First-principles data

According to r2SCAN meta-GGA, Ag6Mg2Ni3O8 (P2/m) (remark: the magnetic order is undecided) has a net magnetization of 0.00 Bohr magnetons per atom.
At the r2SCAN meta-GGA level, CaFeVO5 (C2/c) shows a formation enthalpy of -2.57 eV per atom.
At the r2SCAN meta-GGA level, Ba2C2O (P-3m1) shows a cell volume per atom of 21.7 Å³/atom.
In experiments on Mn2B (tetragonal, I4/mcm), the formation enthalpy is -91.6 kJ/mol (298 K). At the GGA-PBE level, orthorhombic Mn2B (Fddd) shows a formation enthalpy of -0.39 eV per atom.
According to GGA-PBE, HoLu(BO3)2 (P-1) has a cell volume per atom of 11.2 Å³/atom.
According to GGA-PBE, half-Heusler TiPtGe (F-43m) has a ρ of 9.76 g/cm³, a ΔE vs. competing phases of -167 meV atom⁻¹ and an E_coh per atom of 5.72 eV per atom.
According to r2SCAN+D3, Li3VO4 (Pmn21) has a ρ of 2.75 g/cm³ and a ΔE vs. competing phases of -149 meV atom⁻¹.
According to r2SCAN meta-GGA, KFe3GeO7 (P3) has a formation enthalpy of -1.78 eV per atom.
At the r2SCAN+U level, Pb2V5O8(PO4)3 (P1) shows a ρ of 4.85 g/cm³ and a ΔE vs. competing phases of 29 meV atom⁻¹.
At the r2SCAN meta-GGA level, ScVN2 (P63/mmc) shows a cell volume per atom of 9.7 Å³/atom.
According to r2SCAN meta-GGA, Sr2Ru2O7 (Fd-3m) has a formation enthalpy of -1.89 eV per atom.
According to r2SCAN meta-GGA, LaLu3O6 (Pmc21) has a net magnetization of 0.00 Bohr magnetons per atom.